{"formula": "Cl substituting for Cu at the (101)[010] symmetric tilt grain boundary in θ-CuAl2", "case": "one solute atom per 0.92 nm²", "xc": "DFT (r2SCAN)", "remark": "not checked against measurements; a lower structure of the clean boundary exists; may depend strongly on the coverage", "free-surface segregation energy from its most stable form, off the lattice sites beside an empty Cu site, in bulk CuAl2 (negative if bound) (solute at its most stable site on either fracture surface) [eV]": -4.06}